Calculated properties

At the PBEsol level, the band of the bend of OH bonded to Hf (mixed with the torsion of OH bonded to Si; Hf-O stretch of OH bonded to Hf; one mode per cell) at the reacting site after the step Hf-O-H* + ZrCl4 → Hf-O-ZrCl3* + HCl (earlier: HfCl4 binds at O-H and loses Cl as HCl, then H2O replaces the grafted group's Cl with OH, releasing HCl (three times)) on α-cristobalite SiO2(101) surface with 4.9 single silanol groups per nm² (1.6 nm² surface cell) (remark: not checked against measurements; the product may have lower forms; rough, from few k-points) shows an infrared intensity (per cell, summed over both in-plane directions) of 76 km/mol. According to r²SCAN+rVV10, the band of the wag of SiH2 bonded to Cl and Ge (one mode per cell) at the reacting site after the step SiH2Cl2(g) → SiH2Cl* + Cl* (at the two atoms of one dimer (bare Si and bare Ge)) on Si(001)-(2×1):H surface (termination intact outside the sites involved) (2.4 nm² surface cell) (remark: not checked against measurements; this method's intensities are noisy on Si and Ge, and weak ones by twofold or more; the product may have lower forms) has an infrared intensity (per cell, field normal to the surface) of 150 km/mol.